{"formula": "yttrium indium oxide", "sg": "Cm", "xc": "WC", "electron effective mass [electron masses]": 0.32}
{"formula": "silver tetrachlorogallate", "sg": "I-4", "xc": "vdW-DF", "remark": "doubtful: it relaxed to a cell whose proportions differ from the given one's by over 8%", "electron effective mass [electron masses]": 0.58}
{"formula": "LiZn2InSe4", "sg": "I-42m", "xc": "vdW-DF2", "electron effective mass [electron masses]": 0.12}
{"formula": "Ba2C2Te", "sg": "C2/m", "xc": "HISS", "electron effective mass [electron masses]": 0.45}